Computed values

Crystal	Space group	System	Method	Remark	Net moment [μB per atom]	measured
FeMnSe2	P-4m2	-1.5% axial strain in the [001] direction	PBEsol+SOC	-	0.9	-
double perovskite CaIrO6Sr2	-	-	DFT (PBEsol)	not the ground state	0.3	-
FeZn5Cd	Ama2	-	DFT (PBEsol)	-	0.2	-
CoTi4Zr	P4/mmm	-	DFT (PBEsol)	-	0.0	-
Fe4Ni3	I4/mmm	-3.6% axial strain in the [001] direction	DFT (PBEsol)	-	1.6	-
Co	Cmcm	FM	HSE06 hybrid DFT	-	1.9	Co (P63/mmc): saturation moment per atom = 1.716 μB (extrapolated to 0 K)
Ag5Eu4Sr	P4/mmm	-	HSE06 hybrid DFT	-	3.0	-
CaLa2IrO6	R-3	on the lattice of CaLa2CoO6	r2SCAN meta-GGA	-	0.1	-